wurtzite LiF, O substituting for F, 1 in 18 / PW91 / net spin magnetic moment per cell: 1 μB / maximum local spin moment: 0.852 μB
monoclinic Ba2SrTi3O9 (Pm), neutral Ba vacancy defect (site 1 of 2), 30-atom cell / PBEsol (remark: doubtful: the moment doesn't fit the electron count, so bands are partly filled on this k-mesh) / net spin magnetic moment per cell: 1.051 μB / maximum local spin moment: 0.107 μB
trigonal Y3ScIn4Al4N12 (P3m1), C substituting for N (site 4 of 6), 1 in 12 / LDA (remark: doubtful) / net spin magnetic moment per cell: 0.455 μB / maximum local spin moment: 0.104 μB
rhombohedral MnS (R-3m), Cd substituting for Mn, 1 in 14 / LDA (VWN) / net spin magnetic moment per cell: 5 μB / maximum local spin moment: 4.123 μB
trigonal GaAlN2 (P3m1), neutral N vacancy defect (next to 4 Al), under +1.6% of biaxial strain in the (0001) plane, 32-atom cell / PBEsol (remark: doubtful) / net spin magnetic moment per cell: 0.235 μB / maximum local spin moment: 0.014 μB
rock-salt NaF (Fm-3m), Zn substituting for Na, 1 in 16 / RPBE+U / net spin magnetic moment per cell: 0.999 μB / maximum local spin moment: 0.383 μB
monoclinic ScInAl2N4 (P2/m), neutral Sc vacancy defect, 32-atom cell / PBEsol (remark: doubtful) / net spin magnetic moment per cell: 1.005 μB
monoclinic Sn4S7Se (Pm), As substituting for S (site 7 of 7), 1 in 14 / r²SCAN+rVV10 (remark: doubtful) / net spin magnetic moment per cell: 1 μB